Arsenic replacing aluminum in zinc aluminate spinel in #227 (1 of 16 replaced) was studied in r²SCAN+rVV10, where its calculated largest E_g near the Fermi energy equals 3.096 eV and its calculated HOMO-LUMO gap equals 3.096 eV.